DFT results

According to LAK on r2SCAN geometries, a metal with a share of the trapped electrons at an O vacancy holding one H (charge -1; with two electrons trapped on metals) in amorphous InGaZnO4 (cooled at 270 K/ps) (remark: such values missed their lab check, which had only other elements; a learned potential made the glass; most sites may ionize in a larger cell; some sites aren't minima in HSE06; most sites include a lasting rearrangement of the glass; most sites are probably less stable than at charge +1) has an absolute value of C_Q(¹¹⁵In), averaged over 25 In-occupied sites of 320 MHz, a lower end of the range of ¹¹⁵In C_Q magnitudes at 25 indium sites of 97 MHz, a largest ¹¹⁵In NMR quadrupolar coupling magnitude C_Q among 25 sites where the atom in question is indium of 573 MHz, a 1σ variation over 25 In sites in the unsigned ¹¹⁵In NMR quadrupolar coupling C_Q of 115 MHz, a mean magnitude of the ¹¹⁵In quadrupolar coupling constant C_Q over the 9 sites coordinated by 3 O of 350 MHz and a mean magnitude of the ¹¹⁵In quadrupolar coupling constant C_Q over the 8 sites coordinated by 4 O of 276 MHz.